Computed values

(0001)-oriented wurtzite Al₀.₆₇Sc₀.₃₃N between shorted (111)-oriented platinum electrodes, 8 cation planes thick, ordered alloy with zigzag chains of the rarer cation, fcc Pt strained to fit the film, abrupt single-domain model, polarized from bottom to top, with one N moved from the film's outermost layer into the electrode at the top interface, one per 55 Å², neutral cell / LDA on r²SCAN+rVV10 geometries (remark: not checked against measurements) / total-energy change for uptake of that nitrogen atom by the electrode: 2.66 eV
a shorted capacitor of wurtzite Al0.67Sc0.33N (0001) between W(110) electrodes, 8 cation planes thick, ordered alloy with zigzag chains of the rarer cation, bcc W strained to fit the film, abrupt single-domain model, polarized from bottom to top, with one N moved from the film's outermost layer into the electrode at the top interface, one per 83 Å², neutral cell / PBEsol with a finer k-mesh on r²SCAN+rVV10 geometries (remark: not checked against measurements) / total-energy change for uptake of that nitrogen atom by the electrode: 1.85 eV